Formula	System	Functional	Remark	¹⁷O C_Q [MHz]	Quadrupole asymmetry parameter η
amorphous InGaZnO4 (cooled at 270 K/ps)	O atom (bonded to 3 In and 1 Zn at 2.07 to 2.24 Å), defect-free, quenched sample 1	r²SCAN	such values missed their lab check; a learned potential made the glass	3.66	0.56